{"formula": "GaTlSSe", "case": "two-dimensional crystal", "xc": "LDA", "remark": "doubtful", "ionization potential (IP) [eV]": 6.87}